First-principles data

According to HSE06, substitutional Ta on the Zr site (Ta_Zr) in ordered Hf0.5Zr0.5O2 (P21) (alloy with ordered site occupancies) (remark: spin-orbit coupling matters here, and is left out; less sure for a partly filled d or f shell; the host's gap may be too narrow; this method missed its lab check) has a transition level above valence band (-1/-3) of 5.20 eV and a transition level below conduction band (-1/-3) of 0.54 eV.
At the r²SCAN level, N on O's site in rutile SnO2 (P42/mnm) (net spin 1 μB at charge +4 and 2 μB at charge +3, in a metastable form at charge +3) (remark: it has rearranged away from the named sites; the same atoms are lower as another defect; one charge is never the lowest (negative U); this method missed its lab check) shows a transition level above valence band (+4/+3) of 1.27 eV and a transition level below conduction band (+4/+3) of 0.51 eV.
At the HSE06 level, substitutional Ge on the B site (Ge_B) in c-BAs (most favourable atomic arrangement for each defect charge) (remark: one charge would lose its carrier to a band; not checked against measurements) shows a transition level above valence band (+1/0) of 1.83 eV, a pressure coefficient of the transition level's height above the valence band (+1/0) of -4 meV/GPa and a pressure coefficient of the transition level's depth below the conduction band (+1/0) of -2 meV/GPa.
According to r²SCAN, substitutional C on the O site (C_O) in corundum (Al2O3) (total magnetization (μB): 1 for q = +5, 0 for q = +4, metastable minimum for q = +4) (remark: it has rearranged away from the named sites; one charge is never the lowest (negative U); the same atoms are lower as another defect; an unsure charge correction; one charge would lose its carrier to a band; this method missed its lab check) has a transition level above valence band (+5/+4) of -0.17 eV and a transition level below conduction band (+5/+4) of 7.32 eV.
At the DD-RSH-CAM + a hydrogenic model with r2SCAN's band mass level, Ag on Bi's site in BiSbTe3 (P2/m) (an ordered alloy) (remark: an unsure finite-size correction; spin-orbit coupling matters here, and is left out; less sure for a partly filled d or f shell; this method missed its lab check) shows a transition level above valence band (0/-1) of 0.00 eV, a transition level below conduction band (0/-1) of 0.47 eV, a transition level above valence band (-1/-2) of 0.00 eV and a transition level below conduction band (-1/-2) of 0.47 eV.
At the r2SCAN+rVV10+SOC level, Al at the P site of monolayer black phosphorus (free-standing) (remark: such values missed their lab check) shows a transition level above valence band (0/-1) of 1.29 eV, a transition level below conduction band (0/-1) of -0.26 eV and a transition level relative to the vacuum level (0/-1) of -3.90 eV.
At the r2SCAN with HSE06 band edges level, Cr at an interstitial site (Cr_i) in ordered Mg0.125Zn0.875Se (F-43m) (alloy with ordered site occupancies) (remark: a lower state may be missing; less sure for a partly filled d or f shell; the host's gap may be too narrow) shows a transition level above valence band (+2/+1) of 0.84 eV and a transition level below conduction band (+2/+1) of 1.65 eV.
According to HSE06, the Ga–N complex (Ga_Zr–N_O) in monoclinic ZrO2 (most favourable atomic arrangement for each defect charge) (remark: not checked against measurements) has a transition level above valence band (+4/+3) of 0.87 eV, a pressure coefficient of the transition level's height above the valence band (+4/+3) of -17 meV/GPa and a pressure coefficient of the transition level's depth below the conduction band (+4/+3) of 13 meV/GPa.
At the HSE06 + a hydrogenic model with r2SCAN's band mass level, substitutional Be on the Al site (Be_Al) in ordered Ga0.25Al0.75P (P-43m) (alloy with ordered site occupancies) (remark: not checked against measurements) shows a transition level above valence band (0/-1) of 0.12 eV and a transition level below conduction band (0/-1) of 2.19 eV.
At the G₀W₀@r2SCAN + r2SCAN relaxation energies level, substitutional Ru on the Zn site (Ru_Zn) in wurtzite ZnO (remark: less sure for a partly filled d or f shell; the host's gap may be too narrow; not converged with the cell's size; not checked against measurements) shows a transition level above valence band (+2/+1) of 2.25 eV.
At the PBEsol on r2SCAN geometries level, interstitial Ni in Si-rich a-SiN:H (13 at.% H) (averaged over cells with only the lowest-energy site of each counted) (remark: not checked against measurements; the glass is a bond-switching model; charge or spin leaves the guest in some cells) shows a transition level above valence band (0/-1) of 1.85 eV.
According to r2SCAN with HSE06 band edges, substitutional Rh on the In site (Rh_In) in ordered In0.5Al0.5P (P-4m2) (remark: less sure for a partly filled d or f shell; a charge may not be stable) has a transition level above valence band (+2/+1) of 0.16 eV and a transition level below conduction band (+2/+1) of 2.10 eV.
According to r²SCAN, an added W atom in a-Zr2Al2O7 (averaged over cells with only the lowest-energy site of each counted) (remark: not checked against measurements; a learned potential made the glass) has a transition level above valence band (+6/+5) of 1.77 eV, a transition level above valence band (+5/+4) of 2.18 eV, a transition level above valence band (+4/+3) of 2.42 eV, a transition level above valence band (+3/+2) of 2.56 eV and a transition level above valence band (+2/+1) of 3.02 eV.
At the DD-r2SCAN level, B on Si's site next to B on Si's site in Si2N2O (Cmc21) (in its lowest form at each charge) (remark: the pair may not be bound; not checked against measurements) shows a transition level above valence band (-1/-2) of 3.54 eV, a pressure coefficient of the transition level's height above the valence band (-1/-2) of 20 meV/GPa and a pressure coefficient of the transition level's depth below the conduction band (-1/-2) of 44 meV/GPa.
At the r²SCAN level, substitutional Sc on the La site (Sc_La) in hexagonal La2O3 (P-3m1) (total magnetic moment 0 μB for q = 0 and 1 μB for q = -1) (remark: the host itself traps this carrier about as well; this method missed its lab check) shows a transition level above valence band (0/-1) of 4.12 eV and a transition level below conduction band (0/-1) of 0.11 eV.
According to r2SCAN with HSE06 band edges + a polaron self-interaction correction, Sr on Mg's site in MgAl2O4 spinel (Fd-3m) (remark: the host's gap may be too narrow) has a transition level above valence band (+1/0) of 1.27 eV and a transition level below conduction band (+1/0) of 5.91 eV.
According to r²SCAN, the B–H complex (B_Be–H_i) in wurtzite BeO (most favourable atomic arrangement for each defect charge) (remark: not checked against measurements) has a transition level above valence band (0/-2) of 6.81 eV, a pressure coefficient of the transition level's height above the valence band (0/-2) of 36 meV/GPa and a pressure coefficient of the transition level's depth below the conduction band (0/-2) of 13 meV/GPa.
According to DD-RSH-CAM, Nb on Zn's site in Zn4SeS3 (P-43m) (an ordered alloy) (remark: less sure for a partly filled d or f shell) has a transition level above valence band (+3/+2) of 0.41 eV, a transition level below conduction band (+3/+2) of 3.30 eV, a transition level above valence band (+2/+1) of 0.93 eV, a transition level below conduction band (+2/+1) of 2.77 eV, a transition level above valence band (+1/0) of 2.91 eV and a transition level below conduction band (+1/0) of 0.80 eV.
According to r²SCAN, substitutional Rh on the Mg site (Rh_Mg) in B1 MgO (total magnetic moment 0 μB for q = +1 and 1 μB for q = 0) (remark: this method missed its lab check) has a transition level above valence band (+1/0) of 3.05 eV and a transition level below conduction band (+1/0) of 2.64 eV.
According to r2SCAN with HSE06 band edges, interstitial Si in rhombohedral BaTiO3 (R3m) (remark: a lower state may be missing; the host's gap is unsure) has a transition level above valence band (+4/+2) of 2.82 eV and a transition level below conduction band (+4/+2) of 1.14 eV.
At the dielectric-dependent range-separated hybrid r2SCAN level, Fe on Hf's site in free-standing monolayer 1T-HfSe2 (remark: a shallow level, mostly set by the cell's size; depends on the cell's size; such values missed their lab check) shows a transition level above valence band (0/-1) of 0.55 eV, a transition level below conduction band (0/-1) of 1.50 eV and a transition level relative to the vacuum level (0/-1) of -5.94 eV.
According to r²SCAN, substitutional Ag on the Ga site (Ag_Ga) in zinc-blende GaP (F-43m) (most favourable atomic arrangement for each defect charge) (remark: not checked against measurements) has a transition level above valence band (-1/-2) of 0.68 eV, a pressure coefficient of the transition level's height above the valence band (-1/-2) of 6 meV/GPa and a pressure coefficient of the transition level's depth below the conduction band (-1/-2) of -25 meV/GPa.
According to r2SCAN+rVV10 with HSE06 band edges + a hydrogenic model with r2SCAN's band mass, Ag at an interstitial site (Ag_i) in wurtzite CdS (P63mc) (remark: a lower state may be missing; less sure for a partly filled d or f shell) has a transition level above valence band (+1/0) of 2.20 eV and a transition level below conduction band (+1/0) of 0.03 eV.
At the HISS level, interstitial H in zinc-blende CdTe (F-43m) (net spin 1 μB at charge 0 and 0 μB at charge -1) (remark: one charge is never the lowest (negative U); this method missed its lab check) shows a transition level above valence band (0/-1) of 1.03 eV and a transition level below conduction band (0/-1) of 0.81 eV.